Calculated properties

zinc-blende Sn0.5Ge0.5, pressure: 0.5 GPa; r2SCAN meta-GGA; unit-cell edge length a: 6.109 Å; mass per unit volume: 5.574 g/cm^3; ⟨dNN⟩: 2.645 Å; minimum first-shell coordination distance d_min of Sn: 2.645 Å; distance from Sn to its farthest first-shell neighbor: 2.645 Å; volume strain εV: -0.880 %
Ga7AlN5As3 (P3m1, trigonal), -4.5% (0001) biaxial strain; DFT (PBEsol); unit-cell edge length a: 6.648 Å; length of lattice vector c: 5.866 Å; mass per unit volume: 5.990 g/cm^3; ⟨dNN⟩: 2.016 Å; minimum first-shell coordination distance d_min of Al: 1.991 Å; distance from Al to its farthest first-shell neighbor: 2.040 Å
ordered In0.6Ga0.4As (R3m, rhombohedral); r2SCAN meta-GGA; unit-cell edge length a: 4.196 Å; length of lattice vector c: 51.54 Å; mass per unit volume: 5.441 g/cm^3; ⟨dNN⟩: 2.529 Å; minimum first-shell coordination distance d_min of As: 2.450 Å; distance from As to its farthest first-shell neighbor: 2.646 Å
ZrS2 (P6_3mc, hexagonal), uniaxial strain ε = +3.6% along [0001]; HSE06+D3; unit-cell edge length a: 3.660 Å; length of lattice vector c: 12.57 Å; mass per unit volume: 3.539 g/cm^3; ⟨dNN⟩: 2.557 Å; minimum first-shell coordination distance d_min of Zr: 2.557 Å; distance from Zr to its farthest first-shell neighbor: 2.558 Å [lab value: unstrained ZrS2 (hexagonal, P-3m1): density = 3.87 g/cm³]
Nb2PtNi (P4/mmm, tetragonal); r2SCAN meta-GGA; unit-cell edge length a: 3.892 Å; length of lattice vector c: 4.006 Å; mass per unit volume: 12.03 g/cm^3; ⟨dNN⟩: 2.752 Å
Ca6ZrSe8 (Fm-3m, cubic), +2.4% (111) biaxial strain; r2SCAN meta-GGA; unit-cell edge length a: 11.90 Å; mass per unit volume: 3.799 g/cm^3; ⟨dNN⟩: 2.862 Å; minimum first-shell coordination distance d_min of Zr: 2.743 Å; distance from Zr to its farthest first-shell neighbor: 2.743 Å; (111) out-of-plane strain: -1.700 %
Ag2GeSiTe4 (Fmm2); r2SCAN meta-GGA; unit-cell edge length a: 8.271 Å; b-axis lattice constant: 9.855 Å; length of lattice vector c: 12.07 Å; mass per unit volume: 5.582 g/cm^3; ⟨dNN⟩: 2.635 Å
YScC (P2/m), +2.4% uniaxial strain along [010]; r2SCAN meta-GGA; unit-cell edge length a: 5.945 Å; b-axis lattice constant: 3.575 Å; length of lattice vector c: 6.075 Å; mass per unit volume: 3.899 g/cm^3; ⟨dNN⟩: 2.347 Å; minimum first-shell coordination distance d_min of Sc: 2.269 Å
InAl2BP4 (Amm2, orthorhombic); r2SCAN meta-GGA; unit-cell edge length a: 3.782 Å; b-axis lattice constant: 7.657 Å; length of lattice vector c: 10.75 Å; mass per unit volume: 3.237 g/cm^3; ⟨dNN⟩: 2.205 Å
Ti2VB2 (P4/mbm, tetragonal); r2SCAN meta-GGA; unit-cell edge length a: 5.925 Å; length of lattice vector c: 3.155 Å; mass per unit volume: 5.046 g/cm^3; ⟨dNN⟩: 2.148 Å
TiSn2O6 (P-31m); r2SCAN meta-GGA; unit-cell edge length a: 5.184 Å; length of lattice vector c: 4.357 Å; mass per unit volume: 6.244 g/cm^3; ⟨dNN⟩: 2.013 Å
Mg3N2 (R-3c, rhombohedral); r2SCAN meta-GGA; unit-cell edge length a: 5.386 Å; length of lattice vector c: 14.28 Å; mass per unit volume: 2.804 g/cm^3; ⟨dNN⟩: 2.089 Å [lab value: Mg3N2 (Ia-3): density = 2.704 g/cm³ (X-ray)]
InSb2Te (P-1, triclinic); DFT (PBEsol); unit-cell edge length a: 4.290 Å; b-axis lattice constant: 6.905 Å; length of lattice vector c: 9.007 Å; mass per unit volume: 6.855 g/cm^3; ⟨dNN⟩: 2.929 Å; minimum first-shell coordination distance d_min of Sb: 2.914 Å
ZnScInSSe3 (P1, triclinic); r2SCAN meta-GGA; unit-cell edge length a: 5.716 Å; b-axis lattice constant: 5.794 Å; length of lattice vector c: 6.991 Å; mass per unit volume: 4.341 g/cm^3; ⟨dNN⟩: 2.437 Å
ScHf2NbO8 (I-4); HSE06 hybrid DFT; unit-cell edge length a: 5.032 Å; length of lattice vector c: 10.37 Å; mass per unit volume: 7.876 g/cm^3; ⟨dNN⟩: 1.992 Å
In3GaAl2N6 (P3m1, trigonal), +2.4% (0001) biaxial strain; HSE06 hybrid DFT; unit-cell edge length a: 3.405 Å; length of lattice vector c: 16.10 Å; mass per unit volume: 5.673 g/cm^3; ⟨dNN⟩: 1.989 Å; minimum first-shell coordination distance d_min of In: 2.106 Å; distance from In to its farthest first-shell neighbor: 2.186 Å